Crystal	Space group	System	Functional	Remark	Binding energy of interstitial iodine to the vacancy excluding ZPE (positive for attraction) [eV]	I–vacancy binding energy (relative to interstitial I, positive for attraction, with r2SCAN ZPE correction) [eV]
Ir	Fm-3m	one iodine atom captured by a single vacancy, I coordinated by 12 Ir	RPBE on rescaled r2SCAN geometries	not checked against measurements; the small cell strains the interstitial, raising its energy	8.94	8.98